[HSE06 hybrid DFT] Bi_Si at the ScSi(010)/Si(001) interface, areal density 1.69 × 10¹⁴ cm⁻² (remark: a lone dopant may differ; an idealized interface; the same calculation in r2SCAN failed its lab check): ΔE for impurity transfer (bulk Si → bulk ScSi) = -0.46 eV